First-principles data

## tin monoxide, 2D slab
DFT-PBE results
E_vac − E_VBM: 5.5 eV

## antimony telluride, 2D slab
r²SCAN+SOC results
E_vac − E_VBM: 5.1 eV

## ZnPb2O3, 2D slab
DFT (LDA) results
E_vac − E_VBM: 4.2 eV

## Al2SeS, 2D slab
DFT-PBEsol results
E_vac − E_VBM: 6.0 eV

## nickel chloride, 2D slab, +1.2% biaxial strain in its plane
DFT-PBE results
E_vac − E_VBM: 6.8 eV

## chromium sulfide bromide, 2D slab
hybrid DFT (HSE06) results
E_vac − E_VBM: 6.8 eV

## SnBiSbTe4, 2D slab
DFT-PBE results
E_vac − E_VBM: 5.1 eV

## WMoSe4, 2D slab, +2% biaxial strain in its plane
HSE03 results
E_vac − E_VBM: 5.6 eV